CuIrBa (C2/m, #12) was studied in GGA-PBEsol, where its average DOS within approximately ±0.2 eV of the Fermi level equals 0.442 states/eV per atom, its G_VRH equals 25.69 GPa, its VRH-averaged elastic modulus E equals 68.10 GPa, its Poisson's ratio (Voigt–Reuss–Hill average) equals 0.325, its speed of sound (longitudinal, polycrystalline) equals 3.281 km s⁻¹ and its speed of sound (shear waves, polycrystal) equals 1.670 km s⁻¹.
Within r²SCAN+rVV10, ReW3S4Se4 (Pmm2, #25) is found to have an a-axis length of 3.256 Å, a b lattice parameter of 12.72 Å and a unit cell dimension c of 5.617 Å.
Sc2Co2Zn (Immm) was studied in GGA-PBEsol, where its frequency of the lowest Γ-point optical mode (negative values denote imaginary frequencies) equals 134.7 cm⁻¹.
ZrHf2PbO7 (P21/m, #11) was studied in SevenNet-l3i5+D3(BJ) (machine-learned potential), where its mixing energy relative to PbZr3O7 and PbHf3O7 in the P21/m structure equals -1.697 meV/atom.